First-principles data

At the LAK on r²SCAN geometries level, an O atom (bonded to 2 In and 2 Ga at 1.93 to 2.20 Å) in amorphous In-Ga oxide (In:Ga = 2:1) (defect-free, quenched sample 5) (remark: such values missed their lab check; a learned potential made the glass) shows a NQCC C_Q for ¹⁷O of 1.38 MHz.
According to HISS, the (C_O–Si_Hf) defect complex in baddeleyite-type hafnia (O site surrounded by 4 Hf atoms averaging 2.20 Å away, m_tot(q = -1) = 1 μB, m_tot(q = -2) = 0 μB) (remark: one charge is never the lowest (negative U); such values missed their lab check) has a vertical photoluminescence energy for electron capture at charge -1 of 1.33 eV and a vertical excitation energy from the defect level to the CBM, initial charge state -2 of 3.63 eV.
According to PBEsol, the band of the Si-Cl stretch of Cl bonded to Si (one mode per cell) at the reacting site before the step Cl* + H* → HCl(g) (at neighbouring atoms of two dimers in one row (Si-Cl and Ge-H)) on slab of Si(001) with an otherwise unterminated 2×1 surface (lateral cell size 2.4 nm²) (remark: not checked against measurements) has an integrated IR absorption intensity per cell, polarised along the surface normal of 24 km/mol.
According to r²SCAN with a full core hole, an O atom (neighbours Ga at 2.07 Å (which has 5 O), In at 2.13 Å (6 O), In at 2.16 Å (6 O), In at 2.27 Å (6 O)) in amorphous In-Ga-Zn oxide (In:Ga:Zn = 3:2:1) (defect-free, quenched sample 7, 1 eV broadening, energy scale calibrated to ZnO's measured peak) (remark: such values missed their lab check; a learned potential made the glass) has a rising-edge energy at 0.25 Mb in the O K-edge absorption spectrum of 531.87 eV, an O K-edge XAS centroid (528–548 eV) of 538.46 eV, an O K-edge XANES peak energy (peak 1 of 2) of 533.9 eV and an O K-edge NEXAFS peak energy (2nd peak out of 2) of 538.3 eV.
At the r²SCAN+rVV10//rev-vdW-DF2 level, the reaction SiCl4* → SiCl3* + Cl* on Sc/Si-terminated ScSi(010) (axes c < a < b) (remark: the same calculation in rev-vdW-DF2 missed its lab check; it probably has a faster way to split; no saddle, as the path falls straight to the products; a reactant or product has no intact minimum) shows an Ea,app along the proposed path (gas-phase reactant as reference) of -0.41 eV.
At the RPBE on rescaled r²SCAN geometries level, an isolated [100] wire in vacuum, 0.58 nm in diameter, of PtAl2 (platinum dialuminide) (space group Fm-3m, cubic) (periodic Al6Pt3 cell of 9 atoms, current parallel to the wire, at 300 K) (remark: not checked against measurements) shows a ballistic electrical conductance for a chemical potential shift of -0.2 eV of 2.01 G₀, a ballistic electrical conductance for a chemical potential shift of -0.1 eV of 0.202 G₀, a ballistic electrical conductance for a chemical potential shift of +0.1 eV of 0.379 G₀ and a ballistic electrical conductance for a chemical potential shift of +0.2 eV of 1.90 G₀.
At the HSE06 ΔSCF on r²SCAN+rVV10 geometries level, an N atom (in C4H13HfN2O; bonded to 2 C and Hf; one of 2 alike) of the adsorbed product of the step O-Hf(NMe2)3* + H2O → O-Hf(NMe2)2(OH)* + HNMe2 (earlier: Hf(NMe2)4 binds at O-H and loses NMe2 as HNMe2) on hydroxylated monoclinic ZrO2(001), with 7.5 bridging OH per nm² (coverage 0.93 per nm²) (remark: not checked against measurements; the product may have lower forms) shows a N 1s binding energy shift relative to N bonded to 2 C and one Hf in gas-phase TDMAH of -0.62 eV.
At the optB88-vdW//rev-vdW-DF2 level, bond scission in SiHF3* yielding SiF3* + H* on Si-terminated HfSi(210) (axes chosen so that b < c < a) (remark: not checked against measurements) shows an energy of reaction with all species adsorbed separately of -0.06 eV.
At the B3LYP-D4/C-PCM level, the third transition state in the aqueous cleavage of the Si-N bond of Si(NH2)2F-N(SiH3)2 (a cluster model of silicon nitride) by HO2⁻ (keeping its O-O bond) (3 further explicit waters, etchant at 1 mol/L, associative path; at this point: Si-O forms and 2 H transfers) shows a Si(central)–N(leaving) bond length of 1.808 Å, an imaginary-mode frequency νi (magnitude) of 937 cm⁻¹, a forming Si–O bond distance of 2.106 Å and a forming bond–leaving group bond angle of 172 degrees.
According to r2SCAN, the (V_Ge–H_i) defect complex in rutile germania (charge -3, Cs symmetry, local vibrational mode: the highest of 2, mainly a stretch of O-H) has a fraction of the mode's kinetic energy localized on the defect's H atom of 0.94, a fraction of the mode's kinetic energy on one O atom 0.99 Å from the defect H atom of 0.06 and a vibration angle of the defect's H atom with respect to the c-axis of 26 degrees.
According to DD-PBE0 on HSE06 geometries, the (Mg_Al–Si_Al) defect complex in wurtzite aluminum nitride (charge +1, spin 1/2, about C1 symmetry, nucleus: Al with 4 N at 1.87 to 1.91 Å, 1.91 Å from the atom with the most spin) (remark: the isotropic part lacks core polarization) has a ²⁷Al isotropic hyperfine coupling constant of -25.1 MHz and a ²⁷Al anisotropic hyperfine constant b (A∥ = a + 2b) of 0.95 MHz.
At the r²SCAN+rVV10//rev-vdW-DF2 level, the surface reaction Ir(CH2CHCH2)3(ads) → Ir(CH2CHCH2)2(ads) + CH2CHCH2(ads) on CH3C-covered Ir(111) (3.7 CH3C per nm²) (simulation cell of 1.61 nm² in the surface plane) (remark: this method puts whole depositions too far uphill) shows an energy of reaction with all species adsorbed separately of -2.96 eV.
According to r²SCAN-D4/SMD//B3LYP-D4, NH3-promoted aqueous Ge-Ge hydrolysis in germanium modeled as the Ge(OH)3-GeH3 cluster (associative pathway, 3 additional explicit waters, etchant concentration 1 mol/L) (remark: this method missed its lab check; the change with temperature is unreliable; ωB97M-V's barriers for Ge and SiGe are far above those from measured etch rates) has a log₁₀(k_TST/s⁻¹) per bond (80 °C, [etchant] = 1 M) of -2.7.
According to harmonic transition-state theory on RPBE//rev-vdW-DF2, (CH3)3CN ligand loss, Mo((CH3)3CN)2(N(CH3)2)2(ads) → Mo((CH3)3CN)(N(CH3)2)2(ads) + (CH3)3CN(ads), on Mo(321) with 7.8 O atoms/nm² preadsorbed (simulation cell of 1.67 nm² in the surface plane) (remark: the layer rearranges into a higher form than its reference, and a lower one may exist; it may split as it lands; may be too fast, as any rise to the separated fragments isn't counted; the reactant is unbound in this method, so this means little) has a base-10 logarithm of the forward reaction rate constant in s⁻¹ at 200 °C of 12.1, a base-10 logarithm of the forward reaction rate constant in s⁻¹ at 300 °C of 12.5 and a base-10 logarithm of the forward reaction rate constant in s⁻¹ at 400 °C of 12.7.
According to r²SCAN+rVV10//rev-vdW-DF2, the reaction Rh(C2H4)2(acac)* + H* → Rh(C2H4)2* + Hacac* on Rh(100) (Hacac: acetylacetone (enol), acac: acetylacetonate) (remark: the same calculation in rev-vdW-DF2 missed its lab check; the saddle is only one stage's, and another may be higher; DFT didn't follow the whole path) has a reaction barrier referenced to the separately adsorbed reactants of 1.40 eV.
According to r²SCAN+rVV10, wurtzite-type GaN with beryllium substituted on 8.33% and titanium on 8.33% of the cation sites (no applied stress, one quasirandom Ga40Be4Ti4N48 supercell, lowest-energy route found for polarity inversion of 48 f.u., path unconstrained) (remark: not checked against measurements) has a ferroelectric switching barrier of 101.6 meV per formula unit.
At the r2SCAN level, the 13 O atoms (those within 4 Å of the defect) at interstitial H (charge -1; as H on metal; nearest metals In at 1.8 Å, Ga at 1.9 Å, Ga at 2.6 Å, In at 2.7 Å and Ga at 3.2 Å) in non-crystalline In-Ga oxide of metal composition In:Ga = 1:2 (remark: not checked against measurements; a learned potential made the glass; usually not the lowest form at this charge; without the cell's charged background, about 0.2 eV higher per unit of positive charge) shows an average O 1s XPS binding-energy shift (initial-state approximation, referenced to the same atoms without the defect) of -0.15 eV.
At the PBEsol on HSE06 geometries level, C on O's site with added H (charge +7; 2.8 Å into the amorphous InGaZn4O7 from the interface; nearest its centre are O at 0.9 Å, C at 1.3 Å and H at 1.3 Å) in a stack of amorphous Al2O3 on amorphous InGaZn4O7 (remark: atoms' shifts narrowly missed their lab check; one small model of the interface; includes a wider rearrangement of the stack; an unsure alignment; atoms move off their sites) shows a defect-induced initial-state In 3d core-level shift for one atom 2.6 Å from the defect center of 1.05 eV, an initial-state O 1s core-electron binding energy shift (ΔCEBE) induced by the defect on one atom lying 2.8 Å from its centre, the lower in value of 2 classes at that radius of 0.88 eV, a change in O 1s binding energy on introducing the defect (initial-state model, single atom, higher in value of 2 kinds of site 2.8 Å from the defect centre) of 1.10 eV, a defect-induced initial-state Ga 2p core-level shift for one atom 2.8 Å from the defect center of 1.14 eV, a defect-induced initial-state O 1s core-level shift for one atom 3.1 Å from the defect center of 0.83 eV and a defect-induced initial-state O 1s core-level shift for one atom 3.2 Å from the defect center of 0.73 eV.
According to r2SCAN, V_P near the Al2O3/InP(001) interface with In termination (1.9 Å into the InP from interface 2, the lower cation-terminated (001) face of InP against Al2O3, at a site bonded to 4 In) (remark: one site in one model; the defect moves or rebonds away from this site; includes a wider rearrangement of the stack; the same calculation in HSE06 missed its lab check) has an Et − Ev (+3/+1), InP of 0.72 eV.
According to HSE06, C_O in MgO (magnesia) (space group Fm-3m, cubic) (N↑ − N↓ equivalent to 1 μB at q = +3 and 2 μB at q = +2, higher-lying local minimum at q = +2) (remark: it has rearranged away from the named sites; one charge is never the lowest (negative U); a lower electronic state was found; such values missed their lab check) has an emission linewidth at 0 K for electron capture by the +3 charge state of 0.62 eV and a FWHM at 0 K of the luminescence from hole capture by a centre of charge +2 of 0.64 eV.
According to ωB97X-D3(BJ) (ωB97X-V for some structures), the pre-reaction complex of the gas-phase oxidative addition Ru(C6H6) + SiHCl3 → RuH(SiCl3)(C6H6) (spin multiplicity 3) has an entropy with respect to the infinitely separated reactants (298 K, 1 bar) of -134.8 J/(mol K).
According to PBE0-D3(BJ) on r²SCAN+rVV10 geometries, the reaction Si-O + NH3 → Si-NH2 + H-O of one molecule with one Si-O bond in BSG (Si30B8O72, B:Si = 4:15) (one representative site, d(Si–O) = 1.61 Å, ∠Si–O–Si = 153°, attacked Si bound to 4 O, leaving O to 2 Si) (remark: barely checked against measurements; the glass is a bond-switching model; probably about 0.2 eV too low, to judge by coupled cluster on molecules) has a TS energy (relative to the isolated molecule and bare glass) of 1.63 eV.
At the r²SCAN + T-matrix level, Mo_C in cubic diamond (carbon) (net charge +2, off-centre Mo in the optimised geometry) (remark: not checked against measurements) shows a first (lowest) phonon-scattering resonance frequency, from phase shifts, whether sharp or broad of 7.6 THz.
At the harmonic transition-state theory on r²SCAN+rVV10//rev-vdW-DF2 level, the reaction AlCl3* → AlCl2* + Cl* on Al-terminated γ-TiAl(110) precovered with 3.7 CH3CH(CH3)O per nm² (1.37 nm² cell) (remark: the same calculation in rev-vdW-DF2 missed its lab check on clean surfaces' barriers; the layer rearranges into a higher form than its reference, and a lower one may exist; an adsorbed state may be short-lived; the search may have missed a lower arrangement of the layer; no saddle, as the path falls straight to the products; the slab's lower magnetic state isn't used; may be too fast, as any rise to the separated fragments isn't counted) shows a base-10 logarithm of the forward reaction rate constant in s⁻¹ at 200 °C of 11.6, a base-10 logarithm of the forward reaction rate constant in s⁻¹ at 300 °C of 11.8 and a base-10 logarithm of the forward reaction rate constant in s⁻¹ at 400 °C of 11.9.